DFT results

Q: What does r2SCAN on PBEsol geometries give for Ti randomly substituted for Al in cubic nickel monoaluminide (NiAl) (Pm-3m, no. 221) (2.8 per 100 lattice sites, or 6% of the Al sites)?
A: The N(E_F) is 0.39 states/(eV atom).

Q: What does r2SCAN on PBEsol geometries give for In randomly substituted for Si in orthorhombic titanium disilicide (TiSi2) (Fddd, no. 70) (11.9 per 100 lattice sites, or 18% of the Si sites)?
A: The N(E_F) is 0.47 states/(eV atom).

Task: estimate the r2SCAN on PBEsol geometries result for antisite disorder in Zr4Al3 (P6/mmm) (long-range order parameter 0.75, where 1 is ordered and 0 random).
Answer: N(E_F) 0.68 states/(eV atom) and ΔE per atom with respect to the ideal crystal 0.154 eV per atom

Q: What does r2SCAN on PBEsol geometries give for Zr randomly substituted for Al in cubic ruthenium aluminide (RuAl) (Pm-3m, no. 221) (2.8 per 100 lattice sites, or 6% of the Al sites)?
A: The N(E_F) is 0.77 states/(eV atom).

Task: estimate the PBEsol result for Sb randomly substituted for Ru in hexagonal ruthenium metal (Ru) (P63/mmc, no. 194) (12.0 per 100 lattice sites).
Answer: N(E_F) 0.85 states/(eV atom)

Task: estimate the r2SCAN on PBEsol geometries result for randomly placed S atoms on Si sites in CoSi2 (Fm-3m) (2.9 per 100 lattice sites, or 4% of the Si sites).
Answer: N(E_F) 0.28 states/(eV atom)

Q: What does r²SCAN give for a free-standing 1.18 nm thick (111) film of Mo (Im-3m) (13 atomic layers, with 5.8 N atoms/nm² adsorbed in an ordered layer on the top face)?
A: The electronic density of states D(E_F) per atom of the conducting material is 0.748 states/(eV atom).

Task: estimate the PBEsol result for Nb randomly substituted for W in cubic tungsten (W) (Im-3m, no. 229) (12.0 per 100 lattice sites).
Answer: N(E_F) 0.37 states/(eV atom)

Task: estimate the RPBE on rescaled PBEsol geometries result for a suspended (10-10)-oriented film, 1.7 nm in thickness, of hexagonal cobalt (Co) (P63/mmc, no. 194) (16 atomic layers, both faces Co-terminated and cut 0.71 Å above the next layer).
Answer: N(E_F) 0.955 states/(eV atom)

Q: What does r²SCAN give for a suspended 0.94 nm diameter [110]-oriented nanowire of tetragonal titanium trialuminide (Al3Ti) (I4/mmm, no. 139) (D022 structure, 24 atoms per repeat, as Al18Ti6) (remark: magnetic here, unlike the bulk, perhaps spuriously; another spin state competes)?
A: The N(E_F) is 0.270 states/(eV atom).

Task: estimate the PBEsol result for Ru randomly substituted for Ni in orthorhombic nickel monosilicide (NiSi) (Pnma, no. 62) (3.1 per 100 lattice sites, or 6% of the Ni sites).
Answer: N(E_F) 0.27 states/(eV atom)

Q: What does r²SCAN give for a free-standing 0.44 nm diameter [0001] nanowire of Pt2Al3 (P-3m1) (5 atoms per repeat, as Al3Pt2)?
A: The N(E_F) is 0.152 states/(eV atom).

Task: estimate the RPBE on rescaled r2SCAN geometries result for a suspended (01-11)-oriented film, 0.47 nm in thickness, of trigonal ditantalum nitride (Ta2N) (P-3m1, no. 164) (6 atomic layers, both faces Ta-terminated and cut 0.18 Å above the next N layer).
Answer: N(E_F) 0.650 states/(eV atom)

Q: What does PBEsol + non-self-consistent spin-orbit coupling on rescaled r2SCAN geometries give for a suspended (110)-oriented film, 2.91 nm in thickness, of cubic osmium monosilicide (OsSi) (Pm-3m, no. 221) (14 atomic layers)?
A: The N(E_F) is 0.275 states/(eV atom).

Q: What does RPBE on rescaled r2SCAN geometries give for a free-standing 1.12 nm thick (100) film of TaC (Fm-3m) (5 atomic layers)?
A: The N(E_F) is 0.328 states/(eV atom).

Task: estimate the PBEsol on rescaled r2SCAN geometries result for a suspended 0.95 nm diameter [001]-oriented nanowire of orthorhombic platinum silicide (PtSi) (Pnma, no. 62) (28 atoms per repeat, as Pt14Si14) (remark: partly reconstructed from the ideal cut).
Answer: N(E_F) (with broadening, E_F within the gap) 0.286 states/(eV atom)